Computed values

| Crystal | Symmetry | Method | Remark | ΔE_mix vs. P4/mmm Sc2ZnIn and P4/mmm Lu2ZnIn [meV per atom] |
|---|---|---|---|---|
| LuScZnIn | I4/mmm | rev-vdW-DF2 | doubtful: it includes the strain energy of another functional's geometry | 3.850 |